Nb2WCrN4 [Amm2]
functional: optB88-vdW
remark: doubtful: it includes the strain energy of another functional's geometry
energy relative to the Fmm2 ordering: 4.002 meV/atom

Mg6As2BiSb [C2]
functional: PBE
energy relative to the Fmm2 ordering: -14.78 meV/atom